First-principles data

rev-vdW-DF2 predicts that an ordered monolayer of the sulfonic acid C6H6O3S (R-SO3H → RSO3* + H*, R = phenyl, H* on a surface anion) on clean β-Ga$_{2}$O$_{3}$(010) (4.37 molecules/nm², 3 per cell) (remark: not checked against measurements; the uncoated surface has a lower, rebuilt form) has a ΔE$_{rxn}$ per molecule (vs uncoated surface + gas, negative if favourable) of -2.74 eV and a reaction energy per unit area relative to the uncoated surface and gas-phase molecules (negative = favorable) of -12.0 eV/nm².

r²SCAN+rVV10 on rev-vdW-DF2 geometries predicts that an ordered monolayer of the carboxylic acid C7H5F9O2 (R-COOH → RCOO* + H*, R = 1H,1H,2H,2H-perfluorohexyl, H* on a surface anion) on unmodified WO$_{3}$(001) in the monoclinic phase (3.69 molecules/nm², 2 per cell) (remark: not checked against measurements; protons moved, so the layer isn't quite the equation's product) has a ΔE$_{rxn}$ per molecule (vs uncoated surface + gas, negative if favourable) of -1.95 eV.

r²SCAN+rVV10 on rev-vdW-DF2 geometries gives an ordered monolayer of the amine C6H7N (R-NH2 → RNH2*, R = phenyl) on bare rutile TiO$_{2}$(110) (2.61 molecules/nm², 1 per cell) (remark: not checked against measurements; sensitive to the slab's thickness) a ΔE$_{rxn}$ per molecule (vs uncoated surface + gas, negative if favourable) of -1.73 eV.

optB88-vdW on rev-vdW-DF2 geometries predicts that an ordered monolayer of the phosphonic acid C18H39O3P (R-PO(OH)2 → RPO3* + H2, R = octadecyl) on (111) face of bare aluminum (3.63 molecules/nm², 1 per cell) (remark: not checked against measurements; a thicker slab binds a little more weakly) has a ΔE$_{rxn}$ per molecule (vs uncoated surface + gas, negative if favourable) of -5.44 eV.

rev-vdW-DF2 gives an ordered monolayer of C6H6O (R-OH → RO* + ½ H2, R = phenyl) on (100) face of bare copper (4.51 molecules/nm², 2 per cell) (remark: not checked against measurements) a ΔE$_{rxn}$ per molecule (vs uncoated surface + gas, negative if favourable) of -0.75 eV, a reaction energy per unit area relative to the uncoated surface and gas-phase molecules (negative = favorable) of -3.4 eV/nm² and a work function of the surface without the monolayer of 4.81 eV.

rev-vdW-DF2 gives an ordered monolayer of the carboxylic acid C12H25NO2 (R-COOH → RCOO* + H*, R = 11-aminoundecyl, H* on a surface anion) on unmodified HfO$_{2}$($\bar{1}$11) in the monoclinic phase (2.29 molecules/nm², 1 per cell) (remark: not checked against measurements) a ΔE$_{rxn}$ per molecule (vs uncoated surface + gas, negative if favourable) of -3.37 eV and a reaction energy per unit area relative to the uncoated surface and gas-phase molecules (negative = favorable) of -7.7 eV/nm².

BEEF-vdW on rev-vdW-DF2 geometries predicts that an ordered monolayer of the thiol C2H6S (R-SH → RS* + ½ H2, R = ethyl) on bare (110) surface of NiAl (4.33 molecules/nm², 1 per cell) (remark: not checked against measurements) has a ΔE$_{rxn}$ per molecule (vs uncoated surface + gas, negative if favourable) of -0.88 eV and a work function of the surface without the monolayer of 4.90 eV.

optB88-vdW on rev-vdW-DF2 geometries gives an ordered monolayer of the phosphonic acid C18H39O3P (R-PO(OH)2 → RPO3H* + ½ H2, R = octadecyl) on (111) face of bare palladium (4.36 molecules/nm², 2 per cell) (remark: not checked against measurements; r2SCAN+rVV10's magnetism here may be an artefact; without spin, though the layer may be magnetic) a ΔE$_{rxn}$ per molecule (vs uncoated surface + gas, negative if favourable) of -3.14 eV.

r²SCAN+rVV10 on rev-vdW-DF2 geometries gives an ordered monolayer of the thiol C11H25NS (R-SH → RS* + ½ H2, R = 11-aminoundecyl) on bare (100) surface of TiN (4.48 molecules/nm², 2 per cell) (remark: not checked against measurements) a ΔE$_{rxn}$ per molecule (vs uncoated surface + gas, negative if favourable) of -2.29 eV and a work function of the surface without the monolayer of 2.78 eV.

optB88-vdW on rev-vdW-DF2 geometries gives an ordered monolayer of the carboxylic acid C8H8O2 (R-COOH → RCOO* + ½ H2, R = benzyl) on (110) face of bare tungsten (3.54 molecules/nm², 1 per cell) (remark: not checked against measurements) a ΔE$_{rxn}$ per molecule (vs uncoated surface + gas, negative if favourable) of -2.88 eV.

BEEF-vdW on rev-vdW-DF2 geometries predicts that an ordered monolayer of C6H6O (R-OH → RO* + H*, R = phenyl, H* on a surface anion) on bare rutile SnO$_{2}$(110) (3.11 molecules/nm², 2 per cell) (remark: not checked against measurements; sensitive to the slab's thickness) has a ΔE$_{rxn}$ per molecule (vs uncoated surface + gas, negative if favourable) of -1.52 eV.

rev-vdW-DF2 predicts that an ordered monolayer of the phosphonic acid C7H9O3P (R-PO(OH)2 → RPO3H* + ½ H2, R = benzyl) on (111) face of bare rhodium (3.22 molecules/nm², 1 per cell) (remark: not checked against measurements) has a ΔE$_{rxn}$ per molecule (vs uncoated surface + gas, negative if favourable) of -1.87 eV, a reaction energy per unit area relative to the uncoated surface and gas-phase molecules (negative = favorable) of -6.0 eV/nm² and a work function of the surface without the monolayer of 5.46 eV.

BEEF-vdW on rev-vdW-DF2 geometries gives an ordered monolayer of the alcohol C12H26O (R-OH → RO* + H*, R = dodecyl, H* on a surface anion) on bare rutile GeO$_{2}$(110) (4.2 molecules/nm², 3 per cell) (remark: not checked against measurements; sensitive to the slab's thickness; protons moved, so the layer isn't quite the equation's product) a ΔE$_{rxn}$ per molecule (vs uncoated surface + gas, negative if favourable) of -1.54 eV.

BEEF-vdW on rev-vdW-DF2 geometries gives an ordered monolayer of the sulfonic acid C6H6O3S (R-SO3H → RSO3* + H*, R = phenyl, H* on a surface anion) on adsorbate-free α-Al$_{2}$O$_{3}$(1$\bar{1}$02) (2.74 molecules/nm², 2 per cell) (remark: not checked against measurements) a ΔE$_{rxn}$ per molecule (vs uncoated surface + gas, negative if favourable) of -3.19 eV.

r²SCAN+rVV10 on rev-vdW-DF2 geometries gives an ordered monolayer of the amine C10H6F17N (R-NH2 → RNH2*, R = 1H,1H,2H,2H-perfluorodecyl) on uncoated θ-TaN(0001) whose outermost layer is Ta (2.69 molecules/nm², 1 per cell) (remark: not checked against measurements; the uncoated surface has a lower, rebuilt form) a ΔE$_{rxn}$ per molecule (vs uncoated surface + gas, negative if favourable) of -2.15 eV.

BEEF-vdW on rev-vdW-DF2 geometries predicts that an ordered monolayer of the phosphonic acid C11H23O3P (R-PO(OH)2 → RPO3H* + ½ H2, R = undec-10-enyl) on (111) face of bare iridium (4.49 molecules/nm², 2 per cell) (remark: not checked against measurements; a thicker slab probably binds a little more strongly) has a ΔE$_{rxn}$ per molecule (vs uncoated surface + gas, negative if favourable) of -1.26 eV.

BEEF-vdW on rev-vdW-DF2 geometries predicts that an ordered monolayer of the thiol C10H5F17S (R-SH → RS* + H*, R = 1H,1H,2H,2H-perfluorodecyl, H* on a surface anion) on bare hex-La$_{2}$O$_{3}$(0001) (2.99 molecules/nm², 2 per cell) (remark: not checked against measurements; includes a rearrangement of the surface) has a ΔE$_{rxn}$ per molecule (vs uncoated surface + gas, negative if favourable) of -1.61 eV.

optB88-vdW on rev-vdW-DF2 geometries predicts that an ordered monolayer of the phosphonic acid C18H39O3P (R-PO(OH)2 → RPO3H* + ½ H2, R = octadecyl) on bare (110) surface of RuAl (3.99 molecules/nm², 1 per cell) (remark: not checked against measurements; r2SCAN+rVV10's magnetism here may be an artefact) has a ΔE$_{rxn}$ per molecule (vs uncoated surface + gas, negative if favourable) of -4.07 eV.

rev-vdW-DF2 predicts that an ordered monolayer of the carboxylic acid C7HF5O2 (R-COOH → RCOO* + ½ H2, R = pentafluorophenyl) on (111) face of bare gold (2.75 molecules/nm², 1 per cell) (remark: not checked against measurements; without the herringbone reconstruction) has a ΔE$_{rxn}$ per molecule (vs uncoated surface + gas, negative if favourable) of 0.01 eV, a reaction energy per unit area relative to the uncoated surface and gas-phase molecules (negative = favorable) of 0.0 eV/nm² and a work function of the surface without the monolayer of 5.48 eV.

optB88-vdW on rev-vdW-DF2 geometries gives an ordered monolayer of the amine C12H27N (R-NH2 → RNH2*, R = dodecyl) on bare (100) surface of MgO (3.79 molecules/nm², 1 per cell) (remark: not checked against measurements) a ΔE$_{rxn}$ per molecule (vs uncoated surface + gas, negative if favourable) of -2.04 eV.

BEEF-vdW on rev-vdW-DF2 geometries gives an ordered monolayer of the amine C6H7N (R-NH2 → RNH2*, R = phenyl) on (111) face of bare platinum (4.28 molecules/nm², 2 per cell) (remark: not checked against measurements; not every molecule is bonded to the surface) a ΔE$_{rxn}$ per molecule (vs uncoated surface + gas, negative if favourable) of -0.71 eV.

rev-vdW-DF2 gives an ordered monolayer of the phosphonic acid C6H6F9O3P (R-PO(OH)2 → RPO3H* + H*, R = 1H,1H,2H,2H-perfluorohexyl, H* on a surface anion) on bare (10$\bar{1}$0) surface of GaN (2.03 molecules/nm², 1 per cell) (remark: not checked against measurements; protons moved, so the layer isn't quite the equation's product) a ΔE$_{rxn}$ per molecule (vs uncoated surface + gas, negative if favourable) of -5.58 eV and a reaction energy per unit area relative to the uncoated surface and gas-phase molecules (negative = favorable) of -11.3 eV/nm².

r²SCAN+rVV10 on rev-vdW-DF2 geometries gives an ordered monolayer of the thiol C6HF5S (R-SH → RS* + H*, R = pentafluorophenyl, H* on a surface anion) on bare AlN(10-10) (4.32 molecules per nm², 2 per cell) (remark: not checked against measurements) a ΔE$_{rxn}$ per molecule (vs uncoated surface + gas, negative if favourable) of -3.41 eV.

optB88-vdW on rev-vdW-DF2 geometries gives an ordered monolayer of the carboxylic acid C12H22O2 (R-COOH → RCOO* + ½ H2, R = undec-10-enyl) on (0001) face of bare cobalt (3.81 molecules/nm², 1 per cell) (remark: not checked against measurements) a ΔE$_{rxn}$ per molecule (vs uncoated surface + gas, negative if favourable) of -2.31 eV.